PBE+U gives the thallium manganese titanium fluoride TlMnTiF₇ (Cmcm) an enthalpy of formation of -3.18 eV/atom.